Compound  Space group  Case  Method  Remark  Result
Si3C5  P-43m  substitutional nitrogen impurity at the silicon site, on 1 of 12 sublattice sites  r²SCAN0  doubtful  total magnetic moment per cell 0.000 Bohr magnetons; highest spin magnetic moment among all atomic sites 0.000 Bohr magnetons
Ta2PdN3Br3  Cm  -  PBE+D3(BJ)  -  length of lattice vector a 12.25 Å; b 3.220 Å; lattice parameter c 8.901 Å; crystal density 7.564 g/cm^3; average nearest-neighbor distance ⟨dNN⟩ 2.144 Å; ∠(a, c) of the conventional cell 110.4 °